* cubic BN (F-43m) with Cd/(Cd+B) = 3.12% (2.7×10²¹ cm⁻³), neutral dopants in a periodic supercell, undoped r2SCAN lattice parameters, without SOC: TASK on r2SCAN geometries (remark: not checked against measurements) CBM shift upon doping, with host-core alignment 0.173 eV, unfolded spectral weight of the conduction band minimum 92 %, atom-projected weight of Cd at the conduction band edge EC 6.4 %, minority-minus-majority spin splitting of the conduction band minimum (CBM) 0.008 eV
* clean (111) surface of rhodium, band of the rock of CH3 bonded to N (the highest in wavenumber of 3 such; one mode per cell) at the reacting site after the step SiMe3(NMe2) → SiMe3* + NMe2*, simulation cell of 1.0 nm²: rev-vdW-DF2 (remark: such values missed their lab check in r2SCAN+rVV10; the product may have lower forms) harm. freq. 1162 cm^-1
* a-In–Ga–Zn–O with cation ratio In:Ga:Zn = 2:1:1, Ga atom (with a share of the trapped electrons; neighbours O at 1.85, 1.90 and 1.90 Å; nearest metal Ga at 2.43 Å; 1.11 Å from the defect) at an O vacancy (charge 0; the missing O was bonded to 1 In and 2 Ga; nearest metals Ga at 1.1 Å, Ga at 1.7 Å, In at 2.6 Å, In at 3.0 Å and Zn at 3.3 Å): LAK ΔSCF on r2SCAN geometries (remark: not checked against measurements; a learned potential made the glass) XPS chemical shift ΔEb of the Ga 2p level relative to its mean in the defect-free film -0.54 eV
* sapphire (aluminum(III) oxide), indium-on-aluminum substitution, N↑ − N↓ equivalent to 1 μB at q = +1 and 0 μB at q = 0: HSE06 (remark: such energies were too low in their lab check) vertical transition energy for radiative electron capture, initial charge state +1 6.47 eV, Franck-Condon photoionization energy for hole release from charge +1 1.65 eV
* amorphous phase of InGaZnO4, reaction In-O + H2S → In-SH + H-O of one molecule with one In-O bond, for a single typical 2.12 Å bond, target In 5-fold coordinated by O, leaving O 4-fold by In at 90°, 99° and 117° to the bond: PBE0-D3(BJ) on r2SCAN+rVV10 geometries (remark: barely checked against measurements; a learned potential made the glass; other bonds change too; probably about 0.2 eV too low, to judge by coupled cluster on molecules; the search is unsure in glasses with a metal; the attacked bond doesn't fully break) transition-state energy relative to the gas-phase molecule and pristine glass 3.77 eV
* monoclinic hafnium(IV) oxide, vacancy–barium defect pair (V_{O}–Ba_{Hf}), oxygen site having 3 hafnium neighbours, mean distance 2.08 Å, excess of spin-up over spin-down worth 0 μB at charge +2 and 1 μB at charge +1: DD-r2SCAN (remark: one charge is never the lowest (negative U); from an extrapolated curve; such values missed their lab check) lattice relaxation energy in charge state +2, starting from the relaxed structure of charge state +1 2.96 eV
* surface reaction Si2Cl6(ads) → 2 SiCl3(ads) on Ni/Si-terminated NiSi(111) with 1.7 CH2CHCH2 per nm² coadsorbed, A = 1.16 nm²: harmonic transition-state theory on optB88-vdW//rev-vdW-DF2 (remark: the same calculation in rev-vdW-DF2 missed its lab check on clean surfaces' barriers; the layer rearranges into a higher form than its reference, and a lower one may exist; DFT didn't follow the whole path; may be too fast, as any rise to the separated fragments isn't counted) log10 kf(200 °C) in s⁻¹ -0.6, log10 kf(300 °C) in s⁻¹ 1.6, log10 kf(400 °C) in s⁻¹ 3.2, log10 of the reactive sticking probability at 300 °C, assuming no blocking by the layer -8.5
* amorphous In-Zn oxide (In:Zn = 5:1), O atom (bonded to 3 In and 1 Zn; 2.40 Å from the defect) at interstitial H (charge +1; as a hydroxyl; nearest metals Zn at 2.3 Å, Zn at 2.3 Å, In at 2.5 Å, In at 2.6 Å and In at 2.7 Å): HSE06 on r2SCAN geometries (remark: such values missed their lab check; a learned potential made the glass) ¹⁷O NMR quadrupolar coupling parameter C_Q 1.19 MHz
* gold solute at the Σ3[1-10](111) symmetrical tilt grain boundary in body-centered cubic molybdenum, solute on the Mo site 1.9 Å away from the interface plane, boundary area of 0.69 nm² per solute atom: r²SCAN (remark: this method missed its lab check) solute segregation energy, referenced to a substitutional site in bulk Mo (negative values favour segregation) -0.75 eV
* Ir (Fm-3m), solute Cu on the (111) surface, unreconstructed, with the B step (close-packed, with a triangular microfacet), on the vicinal (332) surface with terraces 12.5 Å wide, one Cu per 8.1 Å of step, with Cu as an adatom on the terrace, in an hcp hollow: GGA-PBEsol Δz above the unrelaxed top layer of the terrace 1.84 angstrom, shortest Cu-Ir interatomic distance 2.49 angstrom
* (101) face of α-cristobalite (SiO2) bearing 4.9 single silanols (≡Si–OH) per square nanometre, reaction O-Ge(OEt)3* + NH3 → O-Ge(NH2)(OEt)2* + EtOH (co-reactant's ligand exchange; following O-H* + Ge(OEt)4 → O-Ge(OEt)3* + EtOH; the grafted Ge is bonded to one O of the surface), simulation cell of area 1.63 nm²: transition-state theory on r2SCAN+rVV10 (remark: this method missed its lab check on barriers; a higher saddle may lie on the way; the products lie above the transition state) log10 reaction rate (s⁻¹ per free site, from the gas, 1 Torr, 100 °C) 0.8, log10 reaction rate (s⁻¹ per free site, from the gas, 1 Torr, 200 °C) 0.7, log10 reaction rate (s⁻¹ per free site, from the gas, 1 Torr, 300 °C) 0.7, log10 reaction rate (s⁻¹ per free site, from the gas, 1 Torr, 400 °C) 0.7, log10(k/s⁻¹) from the adsorbed state at 100 °C 2.4, log10(k/s⁻¹) from the adsorbed state at 200 °C 4.2
* amorphous Ga-Zn oxide (Ga:Zn = 1:1), O atom (bonded to 2 Ga and 1 Zn; 3.04 Å from the defect) at interstitial H (charge -1; as H on metal; nearest metals Zn at 1.6 Å, Zn at 1.8 Å, Ga at 3.1 Å, Ga at 3.2 Å and Zn at 3.3 Å): HSE06 on r2SCAN geometries (remark: such values missed their lab check; a learned potential made the glass; usually not the lowest form at this charge) ¹⁷O NMR quadrupolar coupling parameter C_Q 4.29 MHz
* aqueous-phase [TiCl2(OH)(H2O)3], octahedral coordination, spin doublet: ωB97M-V/SMD//B3LYP-D4 with no outer waters WBI_min(Ti–Cl) 0.52, greatest Wiberg index W(Ti–Cl) 0.54, WBI of the Ti–O(hydroxide) bond 0.98, WBI_min(Ti–OH2) 0.24, largest Wiberg index between titanium and any aqua ligand 0.32
* elementary step CH3CH2OH* → CH2CH2OH* + H* on Ru(0001) precovered with 1.9 cyclopentadienyl groups per nm², A = 1.59 nm²: rev-vdW-DF2 (remark: this method missed its lab check on clean surfaces' barriers) activation barrier relative to the adsorbed reactant 0.73 eV, transition-state energy relative to the separately adsorbed products 0.95 eV
* Ga2O3 (amorphous), Ga atom (bonded to 4 O; 2.55 Å from the defect) at an O vacancy (charge +2; the missing O was bonded to 3 Ga; nearest metals Ga at 2.0 Å, Ga at 2.2 Å, Ga at 2.6 Å, Ga at 3.1 Å and Ga at 3.4 Å): HSE06 on r2SCAN geometries (remark: such values missed their lab check; a learned potential made the glass) nuclear quadrupole coupling constant C_Q of ⁷¹Ga 33.7 MHz
* interstitial H in amorphous In-Ga oxide (In:Ga = 1:1), mean over samples: HSE06 + transition-state theory with r2SCAN prefactors (remark: a learned potential made the glass; the activation energy is too high, to judge by measurements) log10 of the effective defect diffusivity in cm²/s at 100 °C, Fermi level at the conduction band minimum, including trapping at charge -1 -19.6, log10 of the effective defect diffusivity in cm²/s at 200 °C, Fermi level at the conduction band minimum, including trapping at charge -1 -15.7, log10 of the effective defect diffusivity in cm²/s at 300 °C, Fermi level at the conduction band minimum, including trapping at charge -1 -13.1
* pristine AlN(10-10), etch step NF3(g) → 3 F (each on 1 Al) + N (on 1 Al and 1 N), with the surface's Al-N formed, and Al-N, Al-N and Al-N parted (NF3 breaking its N-F bond), in-plane cell area of 0.93 nm²: r2SCAN+rVV10 (remark: crowded by its periodic images) ZPE correction to E_ads (before reaction) 0.04 eV, zero-point vibrational energy (ZPVE) contribution to the reaction energy from isolated reactants to product -0.02 eV
* the aqueous oxidation of the Si-Ge bond of SiH(GeH3)2-GeH3 (a cluster model of SiGe) by ClO⁻, 3 further explicit waters, etchant at 1 mol/L, multistep oxidation: ωB97M-V/C-PCM//B3LYP-D4 (remark: this method missed its lab check; the change with temperature is unreliable; only the oxidant's O transfer was searched, and its Cl transfer may be much faster; ωB97M-V's barriers for Ge and SiGe are far above those from measured etch rates) log10 of the reaction rate per bond in 1/s from the Eyring equation at 80 °C with 1 M etchant 2.6
* amorphous ZrO2 between TiN(001) electrodes with 5.2 more O per nm², N atom (bonded to 1 N at 1.41 Å and 4 Ti at 2.02 to 2.26 Å; 2.7 Å from the defect's centre; in the electrode's outer plane) at interstitial O (2.3 Å into the electrode from the electrode's outer plane) in a stack: r²SCAN (remark: one small model of the interface; includes a wider rearrangement of the stack; atoms move off their sites) Bader partial charge q of nitrogen (ground state) -1.09 e
* MoI4 on the Si-terminated tetragonal MoSi2(112) surface at an initial Cl coverage of 8.1 atoms/nm², A = 1.24 nm²: RPBE//rev-vdW-DF2 (remark: the same calculation in rev-vdW-DF2 missed its lab check on clean surfaces; the surface itself rearranges; it may split as it lands; the layer has a lower arrangement that the search missed; may include a further rebuilding of the surface) ΔE_ads (negative for stable adsorption) 0.28 eV
* Pca2₁ ZrO2 with 6.25% La on cation sites, compensated by vacancies on 1.56% of O sites, in-plane cell vectors of the polar phase's (111) plane scaled by +3% biaxial strain, own orientation of lowest energy, one special quasi-random Zr30La2O63 cell: HSE06 on r2SCAN+rVV10 geometries (remark: not checked against measurements) E_rel (reference: monoclinic film) 48.0 meV per formula unit
* a-InGaO (In:Ga = 1:2), O atom (bonded to 2 In and 1 Ga; 3.79 Å from the defect) at an O vacancy holding one H (charge -1; as H on metal; the missing O was bonded to 2 In and 2 Ga; nearest metals In at 1.8 Å, Ga at 2.0 Å, In at 2.1 Å, Ga at 2.5 Å and Ga at 3.7 Å): r²SCAN (remark: not checked against measurements; a learned potential made the glass; metals trap two of the electrons, and in HSE06 such forms are almost never as stable as charge +1; without the cell's charged background, about 0.2 eV higher per unit of positive charge; with the core hole its sign may differ) O 1s XPS binding energy shift (initial-state approximation) referenced to the mean of all O sites in the defect-free film -0.52 eV, O 1s binding energy shift without final-state effects, relative to the same atom in the absence of the defect -0.19 eV
* Sb-doped 2H-WSe2 (P63/mmc) with 1% of Se sites substituted (3.2×10²⁰ cm⁻³), periodically doped bulk layered solid, neutral dopants, cell held at the pristine r2SCAN+rVV10 size and shape, no spin-orbit interaction: LAK on r2SCAN+rVV10 geometries (remark: not checked against measurements; the sampled k-points may miss some valleys) valence band maximum relative to the Fermi level 0.188 eV, depth of EF below the CB edge 1.358 eV
* Re (P63/mmc), free-standing 4.02 nm thick (0001) film, 18 atomic layers, 300 K, current along [11-20]: RPBE on rescaled r2SCAN geometries (remark: not checked against measurements; a lower magnetic state may have been missed) width-normalized ballistic conductance 52.8 G₀/nm, ballistic conductance normalised to cross-sectional area 1.01 ×10¹⁵ S/m², ballistic G/A as a fraction of the bulk value 0.917, (σ/τ)/(σ/τ)_bulk at equal constant τ 0.890
* Nb_3/TiO2(110) (rutile, clean surface), adsorbed without reacting with the surface: GGA-PBEsol (remark: the same calculation in r2SCAN+rVV10 missed its lab check; rests on an intact structure that is metastable against reacting with the surface; depends on the slab's thickness) energy difference between heaped or upright and flat-lying structures (former minus latter) 1.23 eV
* normal spinel magnesium aluminium oxide, strontium-on-aluminum substitution: DD-RSH-CAM (remark: a lower state may be missing; the host's gap may be too wide; this method missed its lab check) (0/+) thermodynamic transition level above the valence band edge 2.17 eV, (0/+) thermodynamic transition level below the conduction band edge 7.07 eV, (-/0) thermodynamic transition level above the valence band edge 2.55 eV, (-/0) thermodynamic transition level below the conduction band edge 6.69 eV
* nitrogen substituting for oxygen near the interface of amorphous HfO2 on amorphous InGaZn4O7, distance to interface 2 = 6.5 Å, in a-InGaZn4O7, nearest neighbors 1 × Ga, 1 × In, 2 × Zn: HISS (remark: one site in one model; a metastable level in HSE06; the glass itself may hold the carrier; includes a wider rearrangement of the stack; not converged with the cell's size; an unsure charge correction; the same calculation in HSE06 missed its lab check) Fermi level above the amorphous InGaZn4O7 VBM at which charge states +5 and +4 have equal formation energy 3.08 eV
* hafnium disilicide (Cmcm), C49 (axes c < a < b), relaxed uniaxial tension in the [010] direction: r²SCAN lowest phonon frequency at 17.5% tensile strain (small-supercell wavevectors, translational modes excluded, negative if imaginary) 1.75 THz
* carbon (Fd-3m), decohesion at a (111) layer of interstitial lithium atoms, 1 Li per 4 primitive in-plane unit cells (planar density 4.56 × 10¹⁴ cm⁻²), electrically neutral cell, fracture plane between layers initially 1.54 Å apart: r²SCAN (remark: on a k-mesh that may miss the band edges) theoretical band gap at a rigid opening of 2.2 Å 0.00 eV
* wurtzite-phase CdS (P6_3mc) with an Cl concentration of 2.8×10²⁰ cm⁻³ (1.39% of the S sites), periodic doping with neutral atoms, cell held at the pristine r2SCAN+rVV10 size and shape: r²SCAN (remark: not checked against measurements) mean normal strain (εxx + εyy + εzz)/3 on freeing the cell 0.138 %, relative change in lattice parameter c on relaxing the cell 0.190 %, basal-plane strain upon cell relaxation 0.112 %, dopant lattice expansion coefficient β = (Δa/a)/N 4.97 Å³, theoretical lattice-strain component of ΔEg upon doping -0.012 eV
* I-adsorbed Al(100) (θ = 3.1 I/nm², initially adsorbate-free surface), cell area 1.27 nm²: RPBE//r2SCAN+rVV10 (remark: a rebuilt layer, which a real surface needn't reach; r2SCAN+rVV10 missed its lab check on level shifts) work function (WF) 4.71 eV, work-function difference, modified minus unmodified surface 0.47 eV
* V_O–2H complex near the a-SiO2/a-InGaZnO4 interface in model 2, in the amorphous SiO2, 5.7 Å away from interface 2: HSE06 (remark: one site in one model; includes a wider rearrangement of the stack; the passivant doesn't stay bonded at the defect; an unsure charge correction; its depth differs with its charge; not checked against measurements) binding energy (positive if bound) relative to 2 separate atoms of interstitial H 5.0 Å into the amorphous SiO2, Fermi level at the VBM of amorphous InGaZnO4 -0.42 eV, Eb (positive = bound) vs. 2 isolated interstitial H atoms 5.0 Å into a-SiO2, EF at midgap of a-InGaZnO4 -0.42 eV